{"formula": "InGaAlSb3", "sg": "Imm2, no. 44", "xc": "r²SCAN+rVV10 and r²SCAN", "electron Frohlich coupling": 0.044, "electron polaron binding [meV]": 1.1, "electron polaron mass [m_e]": 0.055, "hole Frohlich coupling": 0.091, "hole polaron binding [meV]": 2.4, "mean longitudinal polar phonon [meV]": 26}
{"formula": "K2NiAs2", "sg": "Cmcm, no. 63", "case": "temperature: 300 K", "xc": "r²SCAN+rVV10", "lattice thermal conductivity within one 100 nm grain (a) [W/(m K)]": 0.74, "lattice thermal conductivity within one 100 nm grain (b) [W/(m K)]": 0.69, "lattice thermal conductivity within one 100 nm grain (c) [W/(m K)]": 1.3}